Simulation summary

Within DFT-r2SCAN, an O atom (bonded to 2 In, 1 Ga and 1 Zn; 3.41 Å from the defect) at interstitial H (charge -1; as a hydroxyl; nearest metals Ga at 2.3 Å, Ga at 2.4 Å, Ga at 3.0 Å, Ga at 3.0 Å and Ga at 3.1 Å) in low-density amorphous InGaZnO4 (5.53 g/cm³) (remark: such values missed their lab check; a learned potential made the glass; metals trap two of the electrons, and in HSE06 such forms are almost never as stable as charge +1; includes a lasting rearrangement of the glass) is found to have a C_Q(¹⁷O) of -2.70 MHz and a η (EFG) of 0.63.
Within DFT-r2SCAN, an O atom (bonded to 2 In and 1 Zn; 3.14 Å from the defect) at an O vacancy (charge 0; the missing O was bonded to 2 Ga and 1 Zn; nearest metals Ga at 1.4 Å, Ga at 1.5 Å, Zn at 2.1 Å, Ga at 2.8 Å and Ga at 3.7 Å) in amorphous indium gallium zinc oxide with an atomic ratio of In:Ga:Zn = 2:1:1 (remark: such values missed their lab check; a learned potential made the glass) is found to have a C_Q(¹⁷O) of 4.58 MHz and a η (EFG) of 0.69.
Within LAK on r²SCAN geometries, an O atom (bonded to 4 In at 2.15 to 2.33 Å) in a-In2O3 (undefected host, quenched structure no. 4) (remark: such values missed their lab check; a learned potential made the glass) is found to have a C_Q(¹⁷O) of 3.21 MHz.